Within PBE+rVV10L+U, SnSi3O8 [C2] is found to have a harmonic mean of the directional hole effective masses of 3.760 mₑ.
Within PBEsol, MgZnO2 [P3m1] (+2% uniaxial strain along [0001]) is found to have a harmonic mean of the directional hole effective masses of 0.913 mₑ, a strain-induced change in total energy of 1.658 meV/atom and an applied uniaxial stress (σ > 0 for tension) of 2.477 GPa.
Ga₃AlP₃As [Cm, No. 8] (+3% (010) biaxial strain) was studied in GLLB-SC, where its harmonic mean of the directional hole effective masses equals 0.219 mₑ.
ordered Ge₁.₅Si₁.₅N₄ [Imm2, No. 44] (+1% (001) biaxial strain) was studied in PBE, where its harmonic mean of the directional hole effective masses equals 0.759 mₑ, its strain-induced change in total energy equals 2.479 meV/atom and its mean biaxial stress (tension positive) equals 4.383 GPa.
Within LDA, TiGeSi₂O₈ [P3m1, No. 156] (at p = 5 GPa) is found to have a harmonic mean of the directional hole effective masses of 1.786 mₑ.
Within revPBE, In2Te5 [I4/m] is found to have a harmonic mean of the directional hole effective masses of 0.481 mₑ.
Within PBE+D3(BJ), InGa3Se2S2 [P3m1] (+1.2% biaxial strain in the (10-10) plane) is found to have a harmonic mean of the directional hole effective masses of 0.271 mₑ, a strain-induced change in total energy of 1.158 meV/atom and a mean biaxial stress (tension positive) of 0.760 GPa.
Li₅F₃Cl₂ [R-3m, No. 166] was studied in r2SCAN, where its harmonic mean of the directional hole effective masses equals 0.876 mₑ.
Be₂ZnCdO₄ [Pm, No. 6] (uniaxial strain ∥ [100]: -1.5%, transverse dimensions constant) was studied in PBE (remark: doubtful), where its harmonic mean of the directional hole effective masses equals 1.025 mₑ.
alpha-CsSnBr₃ was studied in LAK, where its harmonic mean of the directional hole effective masses equals 0.090 mₑ.
HfSn₂GeO₈ [Cmm2, No. 35] (uniaxial strain ∥ [100]: +3%, transverse dimensions constant) was studied in LDA, where its harmonic mean of the directional hole effective masses equals 1.573 mₑ and its applied uniaxial stress (σ > 0 for tension) equals 11.79 GPa.
Within PBEsol, MnZnC₂O₆ [R-3, No. 148] (remark: doubtful) is found to have a harmonic mean of the directional hole effective masses of 3.357 mₑ.